Simulation summary

Formula  Symmetry  Case  Method  Remark  net spin magnetic moment per cell [μB]  Largest atomic spin magnetic moment [μB]
Cu2Al2STe3  C2  Cl substituting for S, 1 in 4  LDA  doubtful  0.211  0.060
ScCu4In3O8  P2/m  P substituting for O (site 2 of 4), 1 in 16  PBEsol  doubtful: the moment doesn't fit the electron count, so bands are partly filled on this k-mesh  0.877  0.156
Zn8SSe7  P1  Fe-on-Zn substitution (FeZn) (site 3 of 6), 1-in-24 replacement  r2SCAN  -  4  3.431
CrPS3Te  -  Mn substituting for Cr in a sheet, 1 in 6  PBEsol  -  17  2.654